| crystal | space group | case | method | remark | result |
|---|---|---|---|---|---|
| AgF6FeK2 | Fm-3m | - | DFT (PBEsol) | - | maximum site-projected spin moment 4.091 μB |
| tetragonal tungsten monoboride | - | (001) in-plane biaxial strain of +0.8% | r2SCAN meta-GGA | - | near-Fermi-level density of states (DOS, window half-width ≈ 0.2 eV) 0.282 states/eV per atom; total energy per atom referenced to zero strain 2.399 meV atom⁻¹; ⟨σ∥⟩ (tension positive) 5.001 GPa |
| AlGa2N3 | P63mc | - | r²SCAN+D3(BJ) | doubtful: it includes the strain energy of another functional's geometry | formation energy from the elements -1.05 eV per atom |
| NbO5V | Cm | +3% equibiaxial strain in (001), other strain components zero | PET-OMAD-S (machine-learned potential) | - | total energy per atom referenced to zero strain 26.04 meV atom⁻¹; ⟨σ∥⟩ (tension positive) 9.916 GPa |
| As2BiMg3P | P-6m2 | - | DFT (PBE) | - | average volume per atom 30.2 Å3/atom |
| HfPtSe4 | P2/m | (100) in-plane biaxial strain of -2.4% | PBE+D3(BJ) | - | computed band gap Eg 0.00 eV |
| NbP | I41md | +1.6% biaxial strain in the (001) plane | DFT (PBEsol) | - | total energy per atom referenced to zero strain 9.614 meV atom⁻¹; ⟨σ∥⟩ (tension positive) 6.161 GPa |
| AsClTi | P3m1 | - | HSE06 hybrid DFT | - | computed minimum direct energy gap 1.658 eV |